We ran transition-state theory on rev-vdW-DF2//r²SCAN+rVV10 on (cyclopentadienyl)tris(dimethylamido)hafnium adsorbed on a full inhibitor layer of 1,3-dimethylimidazol-2-ylidene (bound by IMe + H* → C5H9N2*; 0.7 per nm²) on amorphous SiO2 with 4.1 OH/nm² (1.45 nm² cell, gas at 10 Pa) (remark: not checked against measurements; one patch of a glass that a learned potential made; the slab has a lower form; with estimated vibrations) and found that its lg θ_eq for molecular adsorption at 250 °C, with no reactions considered is -11.8.